Calculated properties

cadmium silicon phosphide (CdSiP2) (space group I-42d, #122); rev-vdW-DF2; v_L: 5.74 km s⁻¹; shear wave velocity: 3.14 km s⁻¹; Debye temperature T_D: 373 K; vs measured: Debye temperature 282 K (chalcopyrite)
Pb (space group Fm-3m); r2SCAN+D4; v_L: 2.34 km s⁻¹; shear wave velocity: 1.01 km s⁻¹; Debye temperature T_D: 106 K; vs measured: longitudinal speed of sound 2.2 km/s (isotropic), transverse speed of sound 0.7 km/s (isotropic), Debye temperature 88 K (approximate value)